Calculated properties

When an O atom (of a hydroxyl; neighbours Zn at 2.09 Å (which has 5 O), In at 2.18 Å (6 O), Zn at 2.28 Å (4 O); H at 0.972 Å; 0.97 Å from the defect) at interstitial H (charge -1; as a hydroxyl; nearest metals Zn at 2.6 Å, Zn at 2.7 Å, In at 2.7 Å, Ga at 3.1 Å and Ga at 3.3 Å) in amorphous-phase InGaZnO$_{4}$ is calculated with LAK on r2SCAN geometries (remark: such values missed their lab check; a learned potential made the glass; metals trap two of the electrons, and in HSE06 such forms are almost never as stable as charge +1; includes a lasting rearrangement of the glass), the quadrupole coupling C_Q of ¹⁷O is -6.29 MHz and the field-gradient asymmetry η is 0.35.